First-principles data

## Ba2ScInSe5 (space group Cmc21)
r2SCAN+rVV10 results
calculated band gap: 1.73 eV

## cadmium phosphorus triselenide (Cd2P2Se6) (space group R-3, No. 148)
r2SCAN+rVV10 results
calculated band gap: 1.61 eV
experimental value: band gap 2.28 eV (rhombohedral)

## Hf3Co2CuInSb2 (space group P3m1, No. 156)
DFT (r2SCAN) results
calculated band gap: 0.38 eV

## CsNa2Th4Mg6P6N4F (space group I4/mmm, No. 139)
DFT (r2SCAN) results
calculated band gap: 1.76 eV

## Hg3O(AsO4) (space group P21/c, No. 14)
G0W0 with spin-orbit coupling results
calculated band gap: 3.01 eV

## CsPt3In5Ga (space group R-3m, No. 166)
r2SCAN+rVV10 results
calculated band gap: 0.00 eV

## ordered inverse spinel magnesium orthostannate (space group P4122, No. 91)
hybrid DFT (HSE06) results
calculated band gap: 4.75 eV

## ZnAl2GeAs4 (space group I-4, No. 82)
r2SCAN+rVV10 results
calculated band gap: 0.94 eV